When cubic Cu3SbS4 in P-43m (-3% biaxial strain in the (110) plane) is calculated with r2SCAN meta-GGA (remark: doubtful: the cells may differ in a second way, such as a distortion that only some of them made, so their differences needn't come from the stated change), the shortest distance from S to its first shell of neighbours is 2.383 Å. When monoclinic Cu3AsS3Se in Cm is calculated with r2SCAN meta-GGA, the shortest distance from S to its first shell of neighbours is 2.264 Å and the longest distance from S to its first shell of neighbours is 2.298 Å.